We ran HSE06 on Cs3KOBr2 [Immm] and found that its calculated E_g is 1.83 eV.